Simulation summary

orthorhombic GaCa2Si (space group Amm2, No. 38), (110) face, 8.9 Å thick film; DFT-LDA; mean density of states in a window of roughly ±0.2 eV centred on EF 0.574 states/eV per atom
rhombohedral Al4Ni2Co (space group R-3m, No. 166), (0001) face, 12.9 Å thick film; DFT (PBEsol); mean density of states in a window of roughly ±0.2 eV centred on EF 0.196 states/eV per atom
orthorhombic Ga2Zr (space group Cmmm, No. 65), (010) face, 6.4 Å thick film; AM05; mean density of states in a window of roughly ±0.2 eV centred on EF 0.375 states/eV per atom
rhombohedral Pt3Rh (space group R-3m, No. 166), (11-20) face, 8.2 Å thick film; mBEEF; mean density of states in a window of roughly ±0.2 eV centred on EF 1.752 states/eV per atom
hexagonal InAuSc (space group P-6m2, No. 187), (11-20) face, 11.6 Å thick film; DFT (PBEsol); mean density of states in a window of roughly ±0.2 eV centred on EF 0.931 states/eV per atom
tetragonal Ag2Zr (space group I4/mmm, No. 139), (100) face, 7.0 Å thick film; DFT-LDA; mean density of states in a window of roughly ±0.2 eV centred on EF 1.113 states/eV per atom
rhombohedral Ga4NiRu2La (space group R-3m, No. 166); r2SCAN+rVV10; mean density of states in a window of roughly ±0.2 eV centred on EF 0.546 states/eV per atom
trigonal NiRu3Mo2 (space group P3m1, No. 156), (11-20) face, 8.1 Å thick film; r2SCAN+rVV10; mean density of states in a window of roughly ±0.2 eV centred on EF 1.107 states/eV per atom
Sr3Au2Ga4 (space group C2/m), (010) surface, 4.5 Å film; HSE06 hybrid DFT; mean density of states in a window of roughly ±0.2 eV centred on EF 0.322 states/eV per atom
orthorhombic TaZrHf2Si2 (space group Fmm2, No. 42), (110) face, 8.9 Å thick film; SOGGA; mean density of states in a window of roughly ±0.2 eV centred on EF 0.844 states/eV per atom
RhAg2Zn5 (space group I4/mmm), (100) surface, 5.9 Å film; DFT (PBEsol) (remark: doubtful); mean density of states in a window of roughly ±0.2 eV centred on EF 0.364 states/eV per atom
tetragonal ZnLa2Mg (space group P4/mmm, No. 123); HSE06 hybrid DFT; mean density of states in a window of roughly ±0.2 eV centred on EF 0.666 states/eV per atom; Fermi-surface average of vF 3.822 10⁵ m/s
Hf4ZrCo5 (space group P4/mmm); DFT (PBEsol) (remark: doubtful); mean density of states in a window of roughly ±0.2 eV centred on EF 1.019 states/eV per atom; largest local magnetic moment (spin contribution) 0.802 μB
SrLa3Zn2 (space group P4/mmm), (101) surface, 7.2 Å film; DFT (PBEsol) (remark: doubtful); mean density of states in a window of roughly ±0.2 eV centred on EF 1.548 states/eV per atom
orthorhombic Pd2Sr3As3 (space group Cmcm, No. 63), (010) face, 11.2 Å thick film; r2SCAN meta-GGA; mean density of states in a window of roughly ±0.2 eV centred on EF 0.509 states/eV per atom
tetragonal Ta4HfSi3 (space group I4/mcm, No. 140), (101) face, 11.3 Å thick film; r2SCAN+SOC; mean density of states in a window of roughly ±0.2 eV centred on EF 0.569 states/eV per atom